With r²SCAN, we obtain for BO<sub>9</sub>Sm<sub>3</sub>W (P6<sub>3</sub>) a second-order elastic constant C<sub>11</sub> of 231 GPa, a second-order elastic constant C<sub>12</sub> of 99.6 GPa, a second-order elastic constant C<sub>13</sub> of 92.2 GPa, a second-order elastic constant C<sub>33</sub> of 230 GPa and a second-order elastic constant C<sub>44</sub> of 58.8 GPa.

Calculations on Sr3AlSbO7 (I4mm) with r²SCAN yield a second-order elastic constant C<sub>11</sub> of 278 GPa, a second-order elastic constant C<sub>12</sub> of 74.9 GPa, a second-order elastic constant C<sub>13</sub> of 79.9 GPa, a second-order elastic constant C<sub>33</sub> of 131 GPa, a second-order elastic constant C<sub>44</sub> of 76.3 GPa and a second-order elastic constant C<sub>66</sub> of 104 GPa.

Calculations on MgS<sub>4</sub>Zn<sub>3</sub> (P-43m) with r²SCAN yield a second-order elastic constant C<sub>11</sub> of 97.7 GPa, a second-order elastic constant C<sub>12</sub> of 61.1 GPa and a second-order elastic constant C<sub>44</sub> of 42.9 GPa.

With r2SCAN+rVV10 and r2SCAN, we obtain for Tl2CdSnTe4 (I-42m) a second-order elastic constant C<sub>11</sub> of 39.7 GPa, a second-order elastic constant C<sub>12</sub> of 18.4 GPa, a second-order elastic constant C<sub>13</sub> of 16.8 GPa, a second-order elastic constant C<sub>33</sub> of 59.8 GPa, a second-order elastic constant C<sub>44</sub> of 15.7 GPa and a second-order elastic constant C<sub>66</sub> of 14.9 GPa.

Calculations on CaO<sub>6</sub>Sc<sub>2</sub>Ti (R3) with r²SCAN yield a second-order elastic constant C<sub>15</sub> of 14.3 GPa.

With r²SCAN, we obtain for MgHfWO6 (P42nm) a second-order elastic constant C<sub>11</sub> of 250 GPa, a second-order elastic constant C<sub>12</sub> of 163 GPa, a second-order elastic constant C<sub>13</sub> of 116 GPa, a second-order elastic constant C<sub>33</sub> of 393 GPa, a second-order elastic constant C<sub>44</sub> of 89.7 GPa and a second-order elastic constant C<sub>66</sub> of 180 GPa.

Calculations on B<sub>21</sub>H<sub>18</sub>K (C2) with r²SCAN yield a second-order elastic constant C<sub>11</sub> of 16.5 GPa, a second-order elastic constant C<sub>12</sub> of 4.2 GPa, a second-order elastic constant C<sub>13</sub> of 6.7 GPa, a second-order elastic constant C<sub>22</sub> of 17.4 GPa, a second-order elastic constant C<sub>23</sub> of 4.6 GPa and a second-order elastic constant C<sub>33</sub> of 24.3 GPa.

Calculations on Cu<sub>2</sub>S<sub>2</sub>Se<sub>2</sub>SiZn (C2) with r²SCAN yield a second-order elastic constant C<sub>46</sub> of 0.8 GPa.

Calculations on Be<sub>2</sub>Gd<sub>2</sub>GeO<sub>7</sub> (P-42<sub>1</sub>m) with r2SCAN and HSE06 yield a second-order elastic constant C<sub>11</sub> of 288 GPa, a second-order elastic constant C<sub>12</sub> of 124 GPa, a second-order elastic constant C<sub>13</sub> of 94.7 GPa, a second-order elastic constant C<sub>33</sub> of 274 GPa, a second-order elastic constant C<sub>44</sub> of 76.8 GPa and a second-order elastic constant C<sub>66</sub> of 99.2 GPa.

With r2SCAN+rVV10 and r2SCAN, we obtain for CdSe (R3m) a second-order elastic constant C<sub>11</sub> of 74.4 GPa, a second-order elastic constant C<sub>12</sub> of 47.1 GPa, a second-order elastic constant C<sub>13</sub> of 40.2 GPa, a second-order elastic constant C<sub>33</sub> of 83.3 GPa, a second-order elastic constant C<sub>44</sub> of 12.1 GPa and a second-order elastic constant C<sub>14</sub> of 2.1 GPa.

Calculations on MgZn2Se3 (Cc) with r²SCAN yield a second-order elastic constant C<sub>44</sub> of 22.0 GPa, a second-order elastic constant C<sub>55</sub> of 21.2 GPa, a second-order elastic constant C<sub>66</sub> of 27.7 GPa, a second-order elastic constant C<sub>15</sub> of 9.4 GPa, a second-order elastic constant C<sub>25</sub> of -9.0 GPa and a second-order elastic constant C<sub>35</sub> of -0.3 GPa.

Calculations on AlBiS<sub>5</sub>Sr<sub>2</sub> (Cmc2<sub>1</sub>) with r²SCAN yield a second-order elastic constant C<sub>44</sub> of 21.3 GPa, a second-order elastic constant C<sub>55</sub> of 36.9 GPa and a second-order elastic constant C<sub>66</sub> of 29.6 GPa.

With r2SCAN+rVV10 and r2SCAN, we obtain for In2AsP (P-4m2) a second-order elastic constant C<sub>11</sub> of 114 GPa, a second-order elastic constant C<sub>12</sub> of 30.1 GPa, a second-order elastic constant C<sub>13</sub> of 52.1 GPa, a second-order elastic constant C<sub>33</sub> of 91.8 GPa, a second-order elastic constant C<sub>44</sub> of 41.5 GPa and a second-order elastic constant C<sub>66</sub> of 20.1 GPa.

Calculations on BeCdTe<sub>2</sub> (Cm) with r2SCAN+rVV10 and r2SCAN yield a second-order elastic constant C<sub>11</sub> of 90.8 GPa, a second-order elastic constant C<sub>12</sub> of 24.9 GPa, a second-order elastic constant C<sub>13</sub> of 35.2 GPa, a second-order elastic constant C<sub>22</sub> of 81.7 GPa, a second-order elastic constant C<sub>23</sub> of 37.4 GPa and a second-order elastic constant C<sub>33</sub> of 87.8 GPa.

With r2SCAN and HSE06, we obtain for CuZnV2O7 (C2) a second-order elastic constant C<sub>44</sub> of 52.8 GPa, a second-order elastic constant C<sub>55</sub> of 36.7 GPa, a second-order elastic constant C<sub>66</sub> of 21.4 GPa, a second-order elastic constant C<sub>15</sub> of -5.0 GPa, a second-order elastic constant C<sub>25</sub> of -9.6 GPa and a second-order elastic constant C<sub>35</sub> of -31.5 GPa.

With r²SCAN, we obtain for GeNiS (Pca2<sub>1</sub>) a second-order elastic constant C<sub>44</sub> of 67.6 GPa, a second-order elastic constant C<sub>55</sub> of 75.3 GPa and a second-order elastic constant C<sub>66</sub> of 69.6 GPa.

With r2SCAN+rVV10 and r2SCAN, we obtain for minyulite (KAl<sub>2</sub>(PO<sub>4</sub>)<sub>2</sub>F·4H<sub>2</sub>O) a second-order elastic constant C<sub>11</sub> of 111 GPa, a second-order elastic constant C<sub>12</sub> of 58.0 GPa, a second-order elastic constant C<sub>13</sub> of 18.7 GPa, a second-order elastic constant C<sub>22</sub> of 119 GPa, a second-order elastic constant C<sub>23</sub> of 36.8 GPa and a second-order elastic constant C<sub>33</sub> of 103 GPa.

Calculations on CrMgO<sub>7</sub>P<sub>2</sub> (C2) with r2SCAN+U and HSE06 yield a second-order elastic constant C<sub>46</sub> of 23.4 GPa.

Calculations on AlCuIn<sub>4</sub>Se<sub>8</sub> (P-42m) with r2SCAN+rVV10 and r2SCAN yield a second-order elastic constant C<sub>11</sub> of 53.4 GPa, a second-order elastic constant C<sub>12</sub> of 30.0 GPa, a second-order elastic constant C<sub>13</sub> of 30.6 GPa, a second-order elastic constant C<sub>33</sub> of 52.4 GPa, a second-order elastic constant C<sub>44</sub> of 26.9 GPa and a second-order elastic constant C<sub>66</sub> of 28.6 GPa.

With r²SCAN, we obtain for AgBO<sub>2</sub> (Cc) a second-order elastic constant C<sub>46</sub> of -6.6 GPa.

Calculations on AsCuO<sub>4</sub>Tl<sub>2</sub> (P2<sub>1</sub>) with r²SCAN yield a second-order elastic constant C<sub>11</sub> of 30.4 GPa, a second-order elastic constant C<sub>12</sub> of 14.2 GPa, a second-order elastic constant C<sub>13</sub> of 16.9 GPa, a second-order elastic constant C<sub>22</sub> of 32.0 GPa, a second-order elastic constant C<sub>23</sub> of 19.8 GPa and a second-order elastic constant C<sub>33</sub> of 34.5 GPa.

Calculations on AsCaLaTe (R3m) with r2SCAN+rVV10 and r2SCAN yield a second-order elastic constant C<sub>11</sub> of 97.7 GPa, a second-order elastic constant C<sub>12</sub> of 28.5 GPa, a second-order elastic constant C<sub>13</sub> of 35.1 GPa, a second-order elastic constant C<sub>33</sub> of 82.4 GPa, a second-order elastic constant C<sub>44</sub> of 39.6 GPa and a second-order elastic constant C<sub>14</sub> of 11.4 GPa.

With r²SCAN, we obtain for Cu<sub>2</sub>In<sub>2</sub>MgS<sub>5</sub> (Cm) a second-order elastic constant C<sub>44</sub> of 32.2 GPa, a second-order elastic constant C<sub>55</sub> of 31.9 GPa, a second-order elastic constant C<sub>66</sub> of 15.9 GPa, a second-order elastic constant C<sub>15</sub> of -3.4 GPa, a second-order elastic constant C<sub>25</sub> of -6.1 GPa and a second-order elastic constant C<sub>35</sub> of 10.6 GPa.

Calculations on HfLaNO<sub>2</sub> (I2<sub>1</sub>2<sub>1</sub>2<sub>1</sub>) with r²SCAN yield a second-order elastic constant C<sub>11</sub> of 388 GPa, a second-order elastic constant C<sub>12</sub> of 119 GPa, a second-order elastic constant C<sub>13</sub> of 125 GPa, a second-order elastic constant C<sub>22</sub> of 319 GPa, a second-order elastic constant C<sub>23</sub> of 88.8 GPa and a second-order elastic constant C<sub>33</sub> of 316 GPa.